Computed values

niobium sulfide Nb3S4 [P63/m, No. 176], Re_Nb defect, 1/12 substitution by r2SCAN+D3(BJ)-ATM → density of states within about 0.4 eV of the Fermi level 0.273 states/eV per atom
Hf-Cu-Zn compound HfCu4Zn4 [I4/mmm, No. 139], Li_Zn defect, 1/12 substitution by r2SCAN+SOC → density of states within about 0.4 eV of the Fermi level 0.302 states/eV per atom
Pd5Au2Ag [Pbam], neutral Pd vacancy (site 3 of 3), 32-atom cell by r2SCAN+SOC → density of states within about 0.4 eV of the Fermi level 1.039 states/eV per atom
Sr-La-Rh compound SrLa3Rh8 [R3m, No. 160], v_La^{0} defect (next to 1 La, 12 Rh and 3 Sr), 36 atoms/cell by DFT-r2SCAN → density of states within about 0.4 eV of the Fermi level 0.830 states/eV per atom
Ge3Nb4Si5Ti4 [Pm, No. 6], v_Nb^{0} defect (next to 4 Ge, 2 Nb, 4 Si and 2 Ti), 32 atoms/cell by HSEsol → density of states within about 0.4 eV of the Fermi level 0.449 states/eV per atom
hafnium tungsten ruthenium carbide HfWRuC [P-6m2, No. 187], Mo_W defect, 1/8 substitution by WC → density of states within about 0.4 eV of the Fermi level 0.554 states/eV per atom
TaNbN2 [P3m1] by HLE17 → density of states within about 0.4 eV of the Fermi level 0.215 states/eV per atom
C2GaNb4P [P-6m2, No. 187], v_C^{0} defect, 32 atoms/cell by DFT-PBEsol → density of states within about 0.4 eV of the Fermi level 0.419 states/eV per atom
Rh-Sn compound Rh5Sn [Cmmm, No. 65], v_Rh^{0} defect (site 1 of 3), 36 atoms/cell by DFT-r2SCAN → density of states within about 0.4 eV of the Fermi level 1.183 states/eV per atom
niobium tungsten oxide Nb3WO6 [P1, No. 1], H_i^{0} defect, 30 atoms/cell by DFT-PBEsol (remark: doubtful: it relaxed to a cell whose proportions differ from the given one's by over 8%) → density of states within about 0.4 eV of the Fermi level 0.456 states/eV per atom
magnesium scandium tantalum nitride MgSc2TaN4 [P2/m, No. 10], Mo_Ta defect, 1/4 substitution by DFT-PBEsol → density of states within about 0.4 eV of the Fermi level 0.176 states/eV per atom
Ta-Nb-W-Mo compound TaNbWMo [F-43m, No. 216], v_Ta^{0} defect, 32 atoms/cell by OFR2 → density of states within about 0.4 eV of the Fermi level 0.778 states/eV per atom
C3N3Ti4V2 [P4mm, No. 99], Va_Ti^{0} defect (site 2 of 4), 48 atoms/cell by DFT-r2SCAN → density of states within about 0.4 eV of the Fermi level 0.395 states/eV per atom
strontium molybdenum aluminum oxide Sr2MoAlO6 [Fm-3m, No. 225], v_Al^{0} defect, 40 atoms/cell by TM → density of states within about 0.4 eV of the Fermi level 0.164 states/eV per atom, spin polarisation near the Fermi level 29.85 %, net spin moment of the cell 0.801 μB, largest spin moment on one atom 0.280 μB
zirconium monosulfide [P4/nmm, No. 129], W_Zr defect, 12.5% W doping by DFT-r2SCAN → density of states within about 0.4 eV of the Fermi level 0.406 states/eV per atom
Pt-Ni-Cu compound Pt5Ni4Cu [P4/mmm, No. 123] by DFT-HSE06 → density of states within about 0.4 eV of the Fermi level 0.360 states/eV per atom, spin polarisation near the Fermi level -33.33 %, largest spin moment on one atom 1.259 μB